We ran r²SCAN on ZnMgCa (space group Pnma, no. 62) and found that its interband ε2 (3 eV) is 4.6 and its interband ε2 (5 eV) is 3.5. When Sr2Pt4Sn3Ge (space group P-4m2) is calculated with r²SCAN, the interband ε2 (3 eV) is 5.6 and the interband ε2 (5 eV) is 6.6.